DFT results

Cs2HgGe [Cmcm] was studied in HSE, where its calculated band-gap energy equals 0.6 eV. Within r2SCAN+U, BaCu$_{6}$O$_{4}$ [I4$_{1}$22] is found to have a mass per unit volume of 5.64 g cm⁻³ and an energy above the lowest-energy combination of other phases of 36 meV/atom.